When K2CdCl4 (C2/m) is calculated with hybrid DFT (HSE06), the shortest distance between two atoms is 2.544 Å.

We ran r²SCAN+SOC on a neutral Ta vacancy in a sheet of TaNbAgS4 (28-atom cell) (remark: doubtful) and found that its work function is 6.0 eV.

We ran DFT (PBEsol) on a neutral Ta vacancy in NiTaO4 (I41md) (36-atom cell) (remark: doubtful: the moment doesn't fit the electron count, so bands are partly filled on this k-mesh) and found that its net spin moment of the cell is 5.634 μB and its largest spin moment on one atom is 0.999 μB.

We ran r²SCAN+rVV10 on silicon-site germanium in Fe3Sc2Si (P6_3/mmc, #194) (site fraction 1/6) and found that its density of states within about 0.4 eV of the Fermi level is 0.719 states/eV per atom, its spin polarisation near the Fermi level is -36.37 %, its net spin moment of the cell is 31.14 μB and its largest spin moment on one atom is 2.369 μB.

When zirconium-site hafnium in IrNi3Si4Zr2 (P-4m2, #115) (site fraction 1/8) is calculated with DFT (r2SCAN), the substitution energy is 0.4 eV.

We ran hybrid DFT (HSE06) on ordered Sn0.2Ge0.4Si0.4 (C2/m, #12) and found that its lattice constant a is 21.07 Å, its lattice constant b is 4.069 Å, its lattice constant c is 5.741 Å, its density is 4.489 g/cm³, its mean distance to the nearest neighbour is 2.428 Å and its β of the conventional cell is 105.8 °.

We ran DFT (PBEsol) on a neutral vacancy on the palladium sublattice (site 5 of 7) in In3Pd13 (Amm2, #38) (32-atom simulation cell) and found that its density of states within about 0.4 eV of the Fermi level is 0.841 states/eV per atom.

We ran MACE-MPA-0 (machine-learned potential) on a neutral vacancy on the silver sublattice (3-fold site) in Ag5Cl2PS4 (Cm, #8) (36 atoms per supercell, pure elements as reference) and found that its defect formation energy is 0.1 eV.

When Ag2CuGa2 (I4mm, #107) is calculated with PET-OMat-S (machine-learned potential), the volume is 16 Å³/atom.

When oxygen-site chlorine (6-fold site) in Na4NpO5 (I4/m, #87) (site fraction 1/20) is calculated with DFT (PBEsol), the net spin moment of the cell is 5 μB and the largest spin moment on one atom is 1.152 μB.

We ran hybrid DFT (HSE06) on the AsCdGaS (11-20) surface (R3m, #160) (film 16.2 angstroms in thickness) and found that its ionization energy is 5.8 eV.

When a neutral oxygen interstitial in LaO3Ti (R-3c, #167) (30 atoms per supercell, pure elements as reference) is calculated with DFT (r2SCAN), the defect formation energy is -2.7 eV.